According to r²SCAN, Al2 Co3 Si1 [P$\bar{3}$m1, no. 164] has a net moment of 0.24 μB/atom.

At the PBEsol level, Zr4CuO2 [Cmcm] shows a net moment of 0.00 μB/atom.

According to r²SCAN, Cu1 Mn2 O12 P3 [P$\bar{1}$, no. 2] has a net moment of 0.00 μB/atom.

At the r2SCAN+rVV10 level, RbSn2Sb2 [R-3m] shows a net moment of 0.00 μB/atom.

According to r²SCAN, Al10 Fe2 Lu1 [Cmcm, no. 63] has a net moment of 0.00 μB/atom.

At the r²SCAN level, C14 HfFe2 [P63/mmc] shows a net moment of 1.23 μB/atom. Measurements on HfFe2 (MgCu2 type, Fd-3m) find a saturation moment per atom of 0.973 μB.

At the r2SCAN+rVV10 level, In3SnI5 [P212121] shows a net moment of 0.00 μB/atom.

At the r²SCAN level, CaZr(AsO4)2 [I-4m2] shows a net moment of 0.00 μB/atom.

According to r²SCAN, SrCrTeO6 [P312] has a net moment of 0.00 μB/atom.

At the r2SCAN+rVV10 level, Ba3 Ga3 N5 [C2/c, no. 15] shows a net moment of 0.00 μB/atom.

At the r²SCAN level, BaPt2 [Fd-3m] shows a net moment of 0.00 μB/atom.

According to r²SCAN, Mo1 V5 [P$\bar{3}$m1, no. 164] has a net moment of 0.00 μB/atom.